Calculated properties

amorphous InGaZnO4, O atom (bonded to 2 In and 2 Zn at 1.99 to 2.14 Å), defect-free, quenched sample 7
functional: LAK on r2SCAN geometries
remark: such values missed their lab check; a learned potential made the glass
quadrupole coupling C_Q of ¹⁷O: -2.59 MHz